DFT results

trigonal NiGaTe2 [P3m1, #156]; r²SCAN+rVV10; calculated bandgap energy 0.00 eV
Ba2Zn11Mn2As2Te6Se6 [P-4m2]; r²SCAN+rVV10; lowest energy among non-FM spin configurations, referenced to FM -456 meV per magnetic atom
monoclinic KFe5Ti5F36 [P2/m, #10]; r²SCAN+U; heat of formation -3.15 eV per atom
orthorhombic Li2GeS3 [Cmc21, #36]; evGW0; calculated bandgap energy 4.56 eV
tetragonal ScCoPdIn (1 1 3) surface [P4/nmm, #129]; r²SCAN+rVV10; γ_surf 1.87 J m-2
rhombohedral AlRhS3 [R3c, #161]; r²SCAN+rVV10; V/N 16.6 Å³/atom
orthorhombic CuFeO(AsO4) [Pnma, #62]; r²SCAN+U; ρ 4.81 g/cc; signed distance to the hull of all other phases (positive above) 10 meV per atom
monoclinic Fe2W3O12 [Pc, #7]; r²SCAN+U; heat of formation -2.00 eV per atom
tetragonal Fe9Co4 (3 1 0) surface [I4/m, #87]; r2SCAN; E_vac − EF 4.64 eV
orthorhombic Re6Mn23 [Fmm2, #42]; r2SCAN; calculated bandgap energy 0.00 eV
triclinic Sr3O2(SO4) [P-1, #2]; r2SCAN; calculated bandgap energy 3.54 eV
monoclinic InMo3F12 (0 1 0) surface [P21/c, #14]; r2SCAN; γ_surf 0.96 J m-2
cubic LiIn4GeBi3 [P-43m, #215]; r²SCAN+rVV10; ρ 6.75 g/cc; signed distance to the hull of all other phases (positive above) 15 meV per atom; cohesive energy Ec 2.77 eV per atom; total density of states (TDOS) at EF 0.02 per eV per atom
rhombohedral Li2Sc3P3S [R3m, #160]; r2SCAN; net magnetic moment μ 0.00 μ_B/atom
triclinic InMoO3 [P-1, #2]; r2SCAN; ρ 7.07 g/cc; signed distance to the hull of all other phases (positive above) 143 meV per atom; cohesive energy Ec 5.05 eV per atom
orthorhombic NbIrCu [Pnma, #62]; r2SCAN; heat of formation -0.31 eV per atom